Simulation summary

Crystal  Symmetry  Case  Functional  Remark  Defect formation energy [eV]
HfZrZn4  F-43m  neutral Zr vacancy, 24-atom cell, from the pure elements  r2SCAN  -  1.74
SnTiF6  C2/c  neutral H interstitial, 48-atom cell, from the pure elements  HSE06  doubtful: it includes the strain energy of another functional's geometry  1.01
Ti₂MnFeRh₂Al₂  P4̄m2, No. 115  neutral vacancy on the rhodium sublattice (site 1 of 2), vs. pure elements, 32 atoms/cell  SevenNet-0 (machine-learned potential)  -  2.37
ordered In₀.₁₂₅Al₀.₈₇₅N  Cm, No. 8  neutral native indium interstitial, vs. pure elements, 32 atoms/cell  r²SCAN+D3(BJ)-ATM  -  11.89
YInSe₃  P3m1, No. 156  neutral vacancy on the selenium sublattice (next to 1 In), vs. pure elements, 35 atoms/cell  r²SCAN+D3(BJ)-ATM  doubtful: it includes the strain energy of another functional's geometry  2.19
La₂FeNiGe₄  Amm2, No. 38  neutral vacancy on the nickel sublattice, vs. pure elements, 32 atoms/cell  MACE-MPA-0 (machine-learned potential)  -  1.08
Ga4Al2P3Sb3  Pm  neutral Ga-on-Sb antisite (next to 1 Al and 3 Ga), 24-atom cell, from the pure elements  r²SCAN+SOC  doubtful  0.98
ZrPdTe₄  P3̄m1, No. 164  neutral native tellurium interstitial, vs. pure elements, 24 atoms/cell  r²SCAN+rVV10  -  2.54
InBi₂Te₄  R3̄m, No. 166  neutral tellurium antisite on the indium site, vs. pure elements, 28 atoms/cell  MACE-MPA-0 (machine-learned potential)  doubtful: it includes the strain energy of another functional's geometry  1.29
Cu2BiInSe4  I-42m  neutral Cu-on-In antisite, 32-atom cell, from the pure elements  r2SCAN  -  1.49
In₈PAs₆Sb  Pmm2, No. 25  neutral interstitial fluorine, vs. pure elements, 32 atoms/cell  BLYP  doubtful: it includes the strain energy of another functional's geometry  -2.02
La₃Cu₄Zn₇  C2/m, No. 12  neutral vacancy on the zinc sublattice (next to 3 Cu and 5 Zn), vs. pure elements, 28 atoms/cell  r²SCAN+SOC  doubtful: it includes the strain energy of another functional's geometry  1.36
Cs₂BrClF₂  I4mm, No. 107  neutral vacancy on the chlorine sublattice, vs. pure elements, 30 atoms/cell  PBEsol  -  1.44
Sc3InGaN5  R3m  neutral Sc vacancy (site 2 of 3), 40-atom cell, from the pure elements  WC  doubtful: it includes the strain energy of another functional's geometry  9.94
HfTaNbN3  P3m1  neutral O interstitial, 48-atom cell, from the pure elements  SOGGA  doubtful: it includes the strain energy of another functional's geometry  0.41
BaLa2Zn3  P4/mmm  neutral Zn vacancy (14-fold site), 24-atom cell, from the pure elements  r2SCAN  -  1.19
CdZnIn₄O₈  R3m, No. 160  neutral interstitial hydrogen, vs. pure elements, 28 atoms/cell  TM  doubtful: it includes the strain energy of another functional's geometry  0.12
Hf4TaNb3N8  Pm  neutral Hf vacancy (site 2 of 4), 32-atom cell, from the pure elements  MACE-MPA-0 (machine-learned potential)  -  3.02
Pt₃Cu₂  P4/m, No. 83  neutral copper antisite on the platinum site (next to 4 Cu and 8 Pt), supercell size: 30 atoms, chemical potential limit: Pt-rich  r2SCAN  -  0.05
WMo2VTe8  P3m1  neutral Te interstitial, 36-atom cell, from the pure elements  HSE06  doubtful: it includes the strain energy of another functional's geometry  1.81
LaIrIn₄  Pmma, No. 51  neutral vacancy on the lanthanum sublattice, vs. pure elements, 24 atoms/cell  PBEsol  -  2.74
Au₃Ag₂Bi₃  P6₃/mcm, No. 193  neutral gold antisite on the silver site, vs. pure elements, 32 atoms/cell  r²SCAN+SOC  -  0.10
Ti₃GeO₈  P2, No. 3  neutral native oxygen interstitial, vs. pure elements, 24 atoms/cell  r2SCAN  -  2.36
K₂Li₂PbO₄  C2/m, No. 12  neutral vacancy on the lithium sublattice, vs. pure elements, 27 atoms/cell  r2SCAN  -  4.34
Zn8SSe4Te3  Pm  neutral Te vacancy (site 2 of 3), 32-atom cell, from the pure elements  OFR2  doubtful: it includes the strain energy of another functional's geometry  3.12
FeCo₁₄Ge  P4/mmm, No. 123  neutral vacancy on the cobalt sublattice (site 3 of 5), vs. pure elements, 32 atoms/cell  r2SCAN  -  1.83
ordered ZnSe₀.₈Te₀.₂  Imm2, No. 44  neutral interstitial lithium, vs. pure elements, 30 atoms/cell  SCAN+rVV10  doubtful: it includes the strain energy of another functional's geometry  0.59
K₂NaAg₃C₆N₆  P3̄1m, No. 162  neutral native potassium interstitial, vs. pure elements, 54 atoms/cell  AM05  doubtful: it includes the strain energy of another functional's geometry  -1.16
RbKAgP  P2₁/m, No. 11  neutral rubidium antisite on the silver site, vs. pure elements, 32 atoms/cell  PBEsol  -  1.78
UPTe  I4/mmm, No. 139  neutral phosphorus antisite on the tellurium site, vs. pure elements, 30 atoms/cell  PET-OMat-S (machine-learned potential)  -  0.33
LaAlGe  P-6m2  neutral La vacancy, 24-atom cell, from the pure elements  PBEsol  -  3.85
Co₄B₆O₁₃  I4̄3m, No. 217  neutral vacancy on the boron sublattice, vs. pure elements, 46 atoms/cell  PBEsol  not the ground state  7.29